Task: estimate the PBEsol result for PbCdHgSn2S5 (space group I4mm).
Answer: electronic density of states near the Fermi level (within about 0.4 eV) 0.144 states/eV per atom

Task: estimate the PBEsol result for Pd2Ni3 (space group C2/m).
Answer: magnetic moment per atom 0.56 μ_B/atom

Q: What does HSE06 give for the (010) surface of HfTiO4 (space group Pc) (14.2 Å film)?
A: The VBM depth below vacuum is 8.60 eV.

Q: What does PBEsol give for Cr2MoB12 (space group Immm)?
A: The electronic density of states near the Fermi level (within about 0.4 eV) is 0.130 states/eV per atom and the mixing energy relative to CrB4 and MoB4 in the Immm structure is 21.13 meV/atom.

Task: estimate the PBE result for neutral Si on the Ge site (site 2 of 4) in Ge2SiN4 (space group Pm) (28-site supercell, all Δμ = 0 relative to the elemental phases) (remark: doubtful: it includes the strain energy of another functional's geometry).
Answer: E_form -2.75 eV

Task: estimate the HSE06@PBE result for a sheet of SnGeBi4Te8 (space group C2/m) (1 layer).
Answer: VBM depth below vacuum 5.13 eV

Task: estimate the PBE result for the (110) surface of Co2GaAl (space group P4/mmm) (8.1 Å film).
Answer: electronic density of states near the Fermi level (within about 0.2 eV) 0.773 states/eV per atom

Q: What does PBE0@PBE give for a 2D sheet of InGaSe2 (space group R3m) (4 layers thick) (remark: doubtful)?
A: The electron affinity (EA) is 3.95 eV.

Task: estimate the PBE result for a (110)-oriented LiMgPdHg surface (space group F-43m) (film 6.9 angstroms in thickness).
Answer: specific surface energy 0.84 J/m2

Q: What does LDA give for a (101)-oriented tetragonal SnF2 surface (film 8.6 angstroms in thickness)?
A: The VBM depth below vacuum is 6.17 eV.

Q: What does PET-MAD-S 1.6 (machine-learned potential) give for In3NAsSb (space group Cm)?
A: The volume per atom is 25.2 Å3/atom.

Q: What does PW91 give for a (100)-oriented Ti2CoNiSi2 surface (space group Pmn21) (film 5.5 angstroms in thickness) (remark: doubtful: it includes the strain energy of another functional's geometry)?
A: The specific surface energy is 2.60 J/m2.

Task: estimate the PBE result for the (100) surface of Al3B2P5 (space group Imm2) (5.4 Å film).
Answer: mean nearest-neighbour (NN) spacing 2.118 Å, distance between the top and bottom atomic planes of the slab 4.366 Å and separation of the closest pair of atoms 1.920 Å

Q: What does PBEsol give for a (101)-oriented TaP4 surface (space group P4/mmm) (film 10.8 angstroms in thickness)?
A: The specific surface energy is 0.98 J/m2.

Q: What does PBEsol give for a (11-20)-oriented TaNbN surface (space group P3m1) (film 4.6 angstroms in thickness)?
A: The mean nearest-neighbour (NN) spacing is 2.056 Å, the distance between the top and bottom atomic planes of the slab is 2.990 Å and the separation of the closest pair of atoms is 2.008 Å.

Task: estimate the r2SCAN+rVV10 result for neutral F at an interstitial site in Si3C2 (space group R-3m) (40-site supercell, μ_Si at the Si-rich limit) (remark: doubtful: it includes the strain energy of another functional's geometry).
Answer: E_form -1.02 eV

Task: estimate the PBE result for a (110)-oriented CoNiCu surface (space group I4mm) (film 3.5 angstroms in thickness) (remark: doubtful: it includes the strain energy of another functional's geometry).
Answer: specific surface energy 2.32 J/m2

Q: What does r²SCAN give for Nb4C3 (space group R-3m)?
A: The electronic density of states near the Fermi level (within about 0.4 eV) is 0.331 states/eV per atom.

Task: estimate the SCAN result for Cl at the O position (next to 2 Ta) in Ba2ScTaO6 (space group Amm2) (substitution level 1/18) (remark: doubtful).
Answer: net magnetic moment of the simulation cell (spin only) 0.333 Bohr magnetons and maximum local spin moment 0.095 Bohr magnetons

Task: estimate the PET-OMAD-S (machine-learned potential) result for Si at the N position (next to 1 In and 5 Sc) in Sc5InN6 (space group C2/m) (substitution level 1/12).
Answer: substitution energy E_sub 6.40 eV

Q: What does PBEsol give for a neutral missing Mn atom (site 1 of 2) in bixbyite Mn2O3 (space group Ia-3) (40-site supercell, μ_Mn at the Mn-rich limit)?
A: The E_form is 1.97 eV.

Task: estimate the MACE-MPA-0 (machine-learned potential) result for thortveitite-type Y2Si2O7.
Answer: bulk elastic modulus 133 GPa
When Y2Si2O7 (γ, P21/c) is measured, the bulk modulus is 112 GPa (ceramic).

Q: What does PET-MAD-S 1.6 (machine-learned potential) give for a neutral missing Sn atom (site 5 of 5) in NaSn2 (space group C2/m) (24-site supercell, μ_Na at the Na-rich limit)?
A: The E_form is 0.95 eV.

Task: estimate the PBEsol result for Li3GaAl2O6 (space group C2/m).
Answer: calculated band-gap energy 5.13 eV